When an O dangling bond (backed by one Si) with added H near the interface of amorphous SiO2 on monolayer MoS2 (a-SiO2 side of interface 2, d = 2.4 Å) is calculated with r2SCAN+rVV10 (remark: one site in one model; shallow levels aren't counted; a lower structure may be missing), the energetically favoured defect charge q throughout the energy gap of single-layer MoS2 is 0.00 e. When an O vacancy near the interface of amorphous Al2O3 on monolayer MoS2 (at a depth of 6.2 Å in amorphous Al2O3 from interface 1, 3-fold coordinated by Al) is calculated with HSE06+D3(BJ) (remark: one site in one model; shallow levels aren't counted; a nearby site is lower; a lower state of another sort isn't counted; includes a wider rearrangement of the stack; a lower structure may be missing), the energetically favoured defect charge q throughout the energy gap of single-layer MoS2 is 2 e.